According to LDA, a parallel bilayer of trigonal prismatic MoSe2 with metal over metal and anion over anion (+2% equibiaxial strain, bottom-up stacking notation, uppercase anions) (remark: not checked against measurements) has a stacking energy relative to AbA BcB of 82.89 meV per unit cell and an interlayer distance between facing atomic planes of 3.790 angstrom.
According to HSE06-D3(BJ) on r2SCAN+rVV10 geometries, the intermediate structure of parallel bilayer MoS2 halfway between the AbA BcB and AbA CaC configurations (site letters run upward through the stack, cations lowercase and anions uppercase) (remark: not checked against measurements; sensitive to the layer spacing, which this method didn't relax) has a stacking energy relative to AbA BcB of 24.96 meV per unit cell.
According to r2SCAN+rVV10, a parallel bilayer of WS2 with its upper layer shifted 5/12 of the cell's long diagonal from AbA AbA stacking (at +2% biaxial strain, sites lettered from the bottom, anions in capitals, AbA BcB is at 1/3) (remark: not checked against measurements) has a stacking energy relative to AbA BcB of 8.54 meV per unit cell, an interlayer distance between facing atomic planes of 3.171 angstrom and a potential step (top vacuum minus bottom vacuum) of -37.9 mV.
At the optB86b-vdW level, a bilayer of H-WSTe (S-W-Te from the bottom) on MoSe2 midway between AbA BcB and AbA CaC stacking (bottom-up stacking notation, uppercase anions, strained into a commensurate 1×1 cell) (remark: not checked against measurements; sensitive to the choice of valence shells) shows a stacking energy relative to AbA BcB of 20.68 meV per unit cell and an interlayer distance between facing atomic planes of 3.180 angstrom.
According to r2SCAN+rVV10, a bilayer of WSSe (S-W-Se from the bottom) on WSe2 midway between AbA BcB and AbA CaC stacking (bottom-up stacking notation, uppercase anions, strained into a commensurate 1×1 cell) (remark: not checked against measurements) has a stacking energy relative to AbA BcB of 17.66 meV per unit cell, an interlayer distance between facing atomic planes of 3.299 angstrom and a potential step (top vacuum minus bottom vacuum) of 647.7 mV.
According to rev-vdW-DF2, a parallel bilayer of H-MoTe2 midway between AbA BcB and AbA CaC stacking (at -1% biaxial strain, sites lettered from the bottom, anions in capitals) (remark: not checked against measurements; sensitive to the choice of valence shells) has a stacking energy relative to AbA BcB of 21.26 meV per unit cell and an interlayer distance between facing atomic planes of 3.611 angstrom.
At the rev-vdW-DF2 level, a bilayer of WSSe (S-W-Se from the bottom) in AbA CaC stacking (site letters run upward through the stack, cations lowercase and anions uppercase) (remark: not checked against measurements; sensitive to the choice of valence shells) shows a stacking energy relative to AbA BcB of 7.51 meV per unit cell and an interlayer distance between facing atomic planes of 3.139 angstrom.
According to r2SCAN+rVV10, a bilayer of WSSe (Se-W-S from the bottom) on MoSSe (Se-Mo-S from the bottom) with its upper layer shifted 5/12 of the cell's long diagonal from AbA AbA stacking (sites lettered from the bottom, anions in capitals, strained to a common lattice, AbA BcB is at 1/3) (remark: not checked against measurements) has a stacking energy relative to AbA BcB of 6.95 meV per unit cell, an interlayer distance between facing atomic planes of 3.265 angstrom and a potential step (top vacuum minus bottom vacuum) of -1380.7 mV.